Calculated properties

Q: What does DFT (r2SCAN) give for the (100) surface of GdCu [Pm-3m] (ending in half a plane of Cu over Gd)?
A: The moment within spheres of topmost atoms (Gd) is 7.12 μB.

Task: estimate the r2SCAN+rVV10 result for the CaMn₈S₁₆(0001) surface [P3̄m1, #164] (terminated by 4 S over 4 Mn).
Answer: moment within spheres of topmost atoms (Mn) 3.22 μB

Q: What does DFT (r2SCAN) give for the CuCr₂O₆(011̄) surface [P1̄, #2] (terminated by O over Cr)?
A: The moment within spheres of topmost atoms (Cr) is 0.51 μB and the moment within spheres of topmost atoms (Cu) is 0.40 μB.

Task: estimate the DFT (r2SCAN) result for the Co₂₁Ga₂B₆(100) surface [Fm3̄m, #225] (terminated by half a layer of Ga over B).
Answer: moment within spheres of topmost atoms (Co) 1.93 μB

Q: What does DFT (r2SCAN) give for the RbGd₂CuS₄(130) surface [Cmcm, #63] (terminated by half a layer of Cu over Rb)?
A: The moment within spheres of topmost atoms (Gd) is 6.95 μB.

Task: estimate the DFT (r2SCAN) result for the (11-20) surface of La6IrO12 [R-3] (ending in La over O).
Answer: moment within spheres of topmost atoms (Ir) 1.11 μB

Q: What does DFT (r2SCAN) give for the A15 Ti₃Sb(100) surface (terminated by half a layer of Ti over Ti₂Sb)?
A: The moment within spheres of topmost atoms (Ti) is 1.26 μB.

Task: estimate the DFT (r2SCAN) result for the La₄Cu₃MoO₁₂(001) surface [P2₁/m, #11] (terminated by O over La₂MoO₅).
Answer: moment within spheres of topmost atoms (Cu) 0.56 μB